[hybrid DFT (HSE06)] wurtzite gallium nitride, complex formed by a substitutional aluminum impurity at the gallium site and a nitrogen interstitial, charge 0, spin 1/2, about C1 symmetry, nucleus: Ga with 4 N at 1.89 to 1.94 Å, 2.78 Å from the atom with the most spin (remark: the isotropic part lacks core polarization): smallest-magnitude principal value of the ⁶⁹Ga hyperfine tensor = 78.4 MHz, ⁶⁹Ga principal hyperfine coupling constant (second largest in magnitude) = 79.9 MHz, gallium-69 hyperfine parameter along the principal axis of strongest coupling = 118 MHz